LAK on r²SCAN geometries run on H-doped α-Ga₂O₃ (space group R-3c), 1.04% H on the O sublattice, 6.5×10²⁰ cm⁻³, periodic array of neutral dopants, at the undoped r2SCAN lattice, no spin-orbit coupling (remark: not checked against measurements) finished: free-electron-to-donor ratio n/ND = 1
rev-vdW-DF2 run on O₂(ads) on CH₂CHCH₂-precovered Rh(211) with a CH₂CHCH₂ areal density of 2.8 × 10^14 cm⁻², 1.07 nm² cell (remark: this method missed its lab check on clean surfaces; an adsorbed state may be short-lived; it may split as it lands) finished: ΔΔE_ads vs. clean surface (positive = weaker binding) = 0.29 eV
LAK on r²SCAN geometries run on amorphous Ga2O3, Ga atom (bonded to 4 O; to 5 O without the defect; 2.13 Å from the defect) at an O vacancy (charge 0; the missing O was bonded to 3 Ga; nearest metals Ga at 1.7 Å, Ga at 1.7 Å, Ga at 2.1 Å, Ga at 3.1 Å and Ga at 3.2 Å) (remark: such values missed their lab check; a learned potential made the glass) finished: ⁷¹Ga quadrupole coupling C_Q (eQV_zz/h) = -19.5 MHz
HSE06 on r²SCAN+rVV10 geometries run on Sr:Hf₀.₅Zr₀.₅O₂ in the antipolar Pbca phase, 6.25 cation% Sr, with compensating V_O on 3.12% of O sites, clamped to the polar phase's (001) plane at 0% biaxial strain, in its own lowest orientation, one quasi-random Hf15Zr15Sr2O62 cell (remark: not checked against measurements) finished: energy referenced to the polar Pca21 film = -16.4 meV per formula unit
RPBE//rev-vdW-DF2 run on SiH₄* dissociation to SiH₃* + H* on the (111) face of Si-terminated NiSi₂ carrying 5.2 CH₂CHCH₂ per nm², 1.15 nm² cell (remark: the surface itself rearranges; the layer has a lower arrangement that the search missed; the search may have missed a lower arrangement of the layer; the reactant is unbound in this method, so this means little) finished: transition-state energy relative to the adsorbed reactant = 1.93 eV
r²SCAN-D4//rev-vdW-DF2 run on solid Li(C17H35N4) (C17H35N4 has SMILES CCN(CC)CCN=C(C)C=C(C)[N-]CCN(CC)CC), molecular crystal, space group P-1, 4 formula units per primitive cell (remark: the same calculation in rev-vdW-DF2 missed its lab check on differences between like compounds) finished: ΔE_sub (static, no vibrations) = 121.5 kJ/mol, sublimation enthalpy at 298 K from the static energy with a −2RT correction = 116.5 kJ/mol, dispersion component (D4) of the static energy of sublimation = 78.4 kJ/mol
PBEsol ΔSCF on HSE06 geometries run on HfO₂/SiO₂ (IL)/Si(110), Si atom (bonded to 4 O at 1.62 to 1.63 Å; 4.4 Å from the defect's centre; 1.1 Å into the amorphous SiO2 from the Si/SiO2 interface at the channel's lower face) at interstitial H (charge -1; 0.6 Å into the amorphous SiO2 from the SiO2/HfO2 interface nearest the channel's lower face) in a stack (remark: atoms' shifts narrowly missed their lab check; one small model of the interface; the frozen core made Si's shifts 12% too large in test molecules; includes this model's interface dipole) finished: Si 2p core-level binding-energy shift ΔEB from the average peak position inside the pristine silicon = 2.90 eV, initial-state (IS) core-level shift ΔEIS of Si 2p, with the mean binding energy inside the defect-free silicon taken as zero = 1.21 eV, final-state shift ΔEFS(Si 2p) from the mean line inside defect-free Si = 1.69 eV
HSE06-D3(BJ)//r²SCAN+rVV10 run on hydroxylated monoclinic HfO2(-111), with 2.3 terminal OH and 2.3 bridging OH per nm², reaction O-H* + SiH3Me → O-SiH2Me* + H2 (first ligand exchange), 1.31 nm² cell (remark: r2SCAN+rVV10 missed its lab check on barriers) finished: activation energy from the adsorbed state = 0.79 eV, transition-state energy relative to the separated reactants = 0.09 eV, reverse barrier from the adsorbed products = 1.39 eV, effective activation barrier E_eff (maximum height of any state above any preceding state, desorption included) = 0.79 eV
DFT-r2SCAN run on wurtzite gallium nitride [P6₃mc, No. 186], defect pair of substitutional lithium on the gallium site and substitutional manganese on the gallium site, charge -1, Cs symmetry, local vibrational mode: the 6th highest of 7, mostly of atoms other than the defect's Li, in a phonon gap finished: squared amplitude of the normalised mass-weighted eigenvector on one N atom at a distance of 2.19 Å from the defect Li = 0.67, fractional contribution to the mode kinetic energy from a Mn atom in the neighbourhood of the defect = 0.09, fractional contribution to the mode kinetic energy from a Ga atom in the neighbourhood of the defect = 0.08
r²SCAN-D4//ωB97X-D3(BJ) run on protonolysis reaction IrF₆(g) + H₂O₂(g) → Ir(OOH)F₅(g) + HF(g) (remark: the same calculation in ωB97M-V missed its lab check on transition metals' reaction enthalpies; spin-contaminated; strong spin-orbit coupling is left out) finished: ΔHr(T = 298 K) = -49.6 kJ/mol
r²SCAN with semicore states run on amorphous Ga-Zn-O with Ga:Zn = 5:1, Zn atom (bonded to 4 O at 1.92 to 2.13 Å), defect-free, quenched sample 6 (remark: such values missed their lab check; a learned potential made the glass) finished: nuclear quadrupole coupling constant C_Q of ⁶⁷Zn = 24.5 MHz
DFT-r2SCAN run on amorphous phase of In-Ga-Zn-O with 1:3:6 cation stoichiometry, Ga atom (bonded to 4 O; 3.56 Å from the defect) at an O vacancy (charge +2; the missing O was bonded to 1 Ga and 3 Zn; nearest metals Ga at 2.0 Å, Zn at 2.1 Å, Zn at 2.7 Å, Zn at 2.8 Å and Ga at 3.4 Å) (remark: not checked against measurements; a learned potential made the glass; without the cell's charged background, about 0.2 eV higher per unit of positive charge; with the core hole its sign may differ) finished: Ga 1s BE shift (initial state only) vs. mean Ga BE of the defect-free film = -0.10 eV, defect-induced initial-state shift in the Ga 1s binding energy of the same atom = -0.02 eV
rev-vdW-DF2//r²SCAN+rVV10 run on fluorinated α-Al₂O₃(0001) with 10.2 F/nm², ligand transfer F* + Al(CH3)3 → CH3* + AlF(CH3)2, which hands CH3 to a top Al atom (originally bonded to 2 O and 2 F; already with 2 CH3 in place of as many F), 1.37 nm² cell (remark: not checked against measurements; a state may be metastable; the starting surface has a lower form) finished: E_rxn for the most stable form of the surface found, isolated reactants to isolated products = 1.07 eV
DFT-r2SCAN run on C-doped GaAlAs₂ (P-4m2, 1.4×10²¹ cm⁻³, 6.25% of As sites substituted), ordered alloy, periodic array of neutral dopants, at the undoped r2SCAN lattice (remark: not checked against measurements) finished: spin-orbit correction to the Fermi level's depth below the valence band maximum of the undoped host with rigid bands at the same hole density = 0.094 eV
DD-PBE0 on HSE06 geometries run on diamond cubic Si [Fd-3m], Se on Si's site next to Te on Si's site, charge +1, spin 1/2, about C3v symmetry, nucleus: Si with 3 Si at 2.33 to 2.34 Å and 1 Se at 2.41 Å, with the most spin, mean of 3 alike (remark: probably depends on the cell's size; sensitive to the k-mesh; the isotropic part lacks core polarization) finished: ²⁹Si Fermi contact term = -17.3 MHz, axial component b of the ²⁹Si hyperfine tensor (A∥ = a + 2b) = -10.0 MHz
r²SCAN ΔSCF on r²SCAN+rVV10 geometries run on bare GaAs(110) surface, surface Ga atom (bonded to 3 As, and to O of the adsorbate; 0.2 Å below the adsorbate-free surface's top heavy atom) beside the adsorbed product of the step H2O → OH* + H* (H2O dissociates at a bond to H), coverage 0.74 per nm² (remark: its lab check passed, but had no case like this; the product may have lower forms) finished: Ga 2p3/2 core-level shift with respect to the substrate line = -0.22 eV, Ga 2p3/2 XPS shift due to initial-state effects, measured from the substrate's own peak = -0.74 eV, final-state relaxation term in BE(Ga 2p3/2) − BE(substrate Ga 2p3/2) = 0.52 eV